We ran GAM on Ta4MoFe3 (I4/mmm) and found that its density of states within about 0.4 eV of the Fermi level is 0.816 states/eV per atom, its spin polarisation near the Fermi level is 25.81 % and its largest spin moment on one atom is 1.800 μB.